Crystal  Space group  Theory  Result
monoclinic NaEu3Ti4O12  Pm  r2SCAN  resistivity times mean free path along worst axis 366 ×10⁻¹⁶ Ω m²; spin polarisation of current 98 %
monoclinic Ti4Nb4Mo3  C2/m  r2SCAN  resistivity times mean free path along worst axis 16.4 ×10⁻¹⁶ Ω m²
tetragonal ZrPd5Al4  P4/mmm  r2SCAN  formation energy -0.9 eV/atom
monoclinic Ag2Co2US6  C2/m  HSE06  calculated band gap 0.5 eV